{"compound": "RuCrTa2", "space_group": "No. 225", "method": "LDA", "mean atomic volume [Å³ per atom]": 15}
{"compound": "ordered Al0.5Ga0.5", "space_group": "No. 166", "method": "GGA-PBEsol", "mean atomic volume [Å³ per atom]": 17}
{"compound": "ordered Mg0.8Hg0.2S", "space_group": "No. 166", "method": "GGA-PBEsol", "heat of formation [eV/atom]": -1.2}
{"compound": "Mg5Hg2S4Se3", "space_group": "No. 160", "system": "(11-20) plane strained biaxially by +4.5%", "method": "GGA-PBEsol", "strain energy [meV atom⁻¹]": 24.02, "⟨σ∥⟩ (tension positive) [GPa]": 3.529}
{"compound": "Sn5In2", "space_group": "No. 166", "method": "HSE", "remark": "doubtful: it includes the strain energy of another functional's geometry", "heat of formation [eV/atom]": 0.2}
{"compound": "Au8Ta", "space_group": "No. 139", "method": "LAK", "mean density of states in a window of roughly ±0.2 eV centred on EF [states/eV per atom]": 0.369}
{"compound": "TaLaBa2O6", "space_group": "No. 12", "system": "uniaxial strain ∥ [100]: -0.5%", "method": "r²SCAN", "mean atomic volume [Å³ per atom]": 16}
{"compound": "La2Ni17", "space_group": "R-3m", "method": "GGA-PBEsol", "elastic stiffness c13 [GPa]": 106.2, "elastic stiffness c33 [GPa]": 295.6, "elastic stiffness c44 [GPa]": 69.76, "maximum spin magnetic moment on a single atom [Bohr magnetons]": 0.486, "Poisson's ratio from the Hill-averaged bulk and shear moduli": 0.300, "longitudinal acoustic velocity (polycrystalline average) [km/s]": 5.508}
{"compound": "Ag3P", "space_group": "No. 221", "method": "HISS", "bulk modulus [GPa]": 46}
{"compound": "Zr3W2", "space_group": "I4/mmm", "system": "+0.8% uniaxial strain along [001]", "method": "r²SCAN", "average transverse strain [%]": -0.274}
{"compound": "Al5Co4Ru", "space_group": "No. 65", "system": "(001) plane strained biaxially by -1.6%", "method": "MACE-MPA-0 (machine-learned potential)", "strain energy [meV atom⁻¹]": 6.393, "⟨σ∥⟩ (tension positive) [GPa]": -5.340}
{"compound": "AlCr2YO6", "space_group": "No. 146", "method": "r²SCAN", "remark": "doubtful", "effective mass of electrons [m₀]": 1.83}
{"compound": "CaSb", "space_group": "No. 194", "system": "(0001) plane strained biaxially by +4.5%", "method": "r²SCAN", "unit-cell parameter a [Å]": 5.007}
{"compound": "CO2", "space_group": "No. 60", "system": "(100) plane strained biaxially by -0.75%", "method": "r2SCAN0", "theoretical band gap [eV]": 9.5}
{"compound": "CuSF", "space_group": "No. 12", "method": "r2SCAN+D3(BJ)", "theoretical band gap [eV]": 0.0}
{"compound": "Sc8AsP3Se4", "space_group": "R-3m", "method": "r2SCAN+SOC", "mean density of states in a window of roughly ±0.4 eV centred on EF [states/eV per atom]": 0.391}
{"compound": "FeCs2BrF6", "space_group": "No. 139", "system": "uniaxial strain ∥ [110]: -2.4%", "method": "GGA-PBEsol", "total magnetic moment per atom [μB/atom]": 0.5}
{"compound": "TiZnMgO4", "space_group": "No. 8", "method": "AM05", "remark": "doubtful", "effective mass of electrons [m₀]": 2.37}
{"compound": "Mn7Fe2O6", "space_group": "C2/m", "system": "on the lattice of Mn7Ga2O6", "method": "HSE", "theoretical band gap [eV]": 0.0}
{"compound": "Y2O2Te", "space_group": "No. 139", "method": "vdW-DF-cx", "mean atomic volume [Å³ per atom]": 19}
{"compound": "C4H12F4O2Se2Sn2", "space_group": "No. 2", "system": "external pressure of 0.5 GPa", "method": "r2SCAN+D3(BJ)-ATM", "mean atomic volume [Å³ per atom]": 11}
{"compound": "GaAu2Fe", "space_group": "No. 225", "method": "PET-OMat-S (machine-learned potential)", "remark": "not the ground state", "heat of formation [eV/atom]": 0.0}
{"compound": "Zn11Ca2Ba", "space_group": "No. 71", "system": "sheared by +3.38% between the [001] and [100] axes", "method": "r2SCAN+SOC", "mean density of states in a window of roughly ±0.4 eV centred on EF [states/eV per atom]": 0.333}
{"compound": "LuSe3", "space_group": "No. 63", "system": "at the lattice parameters of ScSe3", "method": "rev-vdW-DF2", "mean density of states in a window of roughly ±0.2 eV centred on EF [states/eV per atom]": 0.195}
{"compound": "SnS", "system": "sheet, at the lattice parameters of SnSe", "method": "HSE06@PBE", "theoretical smallest direct gap [eV]": 1.972}
{"compound": "ordered Ga0.5Al0.5S", "space_group": "No. 187", "method": "PET-OMAD-S+D3(BJ) (machine-learned potential)", "mean atomic volume [Å³ per atom]": 20}
{"compound": "NaClF", "space_group": "No. 139", "system": "(110) plane strained biaxially by +1.6%", "method": "r²SCAN", "theoretical smallest direct gap [eV]": 2.438}
{"compound": "Sn2OF2", "space_group": "No. 137", "method": "LDA", "effective mass of electrons [m₀]": 0.47}
{"compound": "TiNAt", "space_group": "No. 59", "system": "at the lattice parameters of HfNAt", "method": "PET-MAD-S 1.6+D3(BJ) (machine-learned potential)", "Voigt–Reuss–Hill shear modulus [GPa]": 18.88, "E_Hill [GPa]": 38.97, "Poisson's ratio from the Hill-averaged bulk and shear moduli": 0.032}
{"compound": "Pd2Ag", "space_group": "I4/mmm", "method": "r²SCAN", "elastic stiffness c13 [GPa]": 133.7, "elastic stiffness c33 [GPa]": 195.2, "elastic stiffness c44 [GPa]": 70.84, "Poisson's ratio from the Hill-averaged bulk and shear moduli": 0.352, "longitudinal acoustic velocity (polycrystalline average) [km/s]": 4.438, "transverse elastic wave velocity in the polycrystal [km/s]": 2.122}
{"compound": "AlV2B2", "space_group": "No. 65", "method": "MACE-MPA-0 (machine-learned potential)", "lowest zone-center optical phonon frequency (negative if imaginary) [cm⁻¹]": 234.2}
{"compound": "Li6H2ClF3", "space_group": "No. 8", "method": "SevenNet-0 (machine-learned potential)", "remark": "doubtful: it relaxed to a cell whose proportions differ from the given one's by over 8%", "lowest zone-center optical phonon frequency (negative if imaginary) [cm⁻¹]": 119.8}